LAK gives WVO4 [Cmmm, orthorhombic] a net magnetic moment of 0.37 μB/atom.

DFT (PBE) gives NiPt [R-3m, rhombohedral] a net magnetic moment of 0.49 μB/atom. Experimentally, NiPt (disordered, Fm-3m) has a saturation moment per atom of 0.25 μB (disordered, vibrating sample magnetometer).

optB86b-vdW gives HfMn6Sn4Ge2 [P6/mmm, hexagonal] a net magnetic moment of 0.94 μB/atom.

vdW-DF-cx predicts that RbNaNiF4 [I4mm] has a net magnetic moment of 0.29 μB/atom.

PBE+U gives Ba2ScMn3O7 [Pmmm] a net magnetic moment of 1.03 μB/atom.

DFT (PBEsol) gives Zr2VRu3Si3 [Amm2] (+4.5% uniaxial strain along [001]) a net magnetic moment of 0.02 μB/atom.

DFT (PBEsol) predicts that Fe3Ni3C2 [C2, monoclinic] (-1.5% uniaxial strain along [001]) has a net magnetic moment of 0.78 μB/atom.

SCAN predicts that B1 terbium arsenide (-0.75% biaxial strain in the (001) plane) has a net magnetic moment of 3.00 μB/atom.